formula & space group & case & functional & surface energy per unit area [J/m2] \\
\hline
L11 AgPt & - & (02-21)-oriented surface & DFT-r2SCAN & 1.46 \\
ThTbSe2 & R-3m & (10-14)-oriented surface & DFT-PBEsol & 0.66 \\